DFT results

With r²SCAN, we obtain for Al1 As2 Ga1 O8 in I-4m2, #119 (remark: doubtful: the cell and its end members may not have kept one structure) a formation energy referenced to the I41/amd phases of GaAsO4 and AlAsO4 of 2.363 meV atom⁻¹.